DFT results

r2SCAN+U predicts that CrInMgO4 in P4_122 has an electron density-of-states effective mass of 0.39 m₀, a N_C (300 K) of 6.1e+18 cm^-3, a splitting between the lowest CB and the next like-spin CB of 0.56 eV, a m_h of 17 m₀, an effective hole mass for density of states calculations of 14 m₀ and an effective valence band density of states (300 K) of 1.4e+21 cm^-3.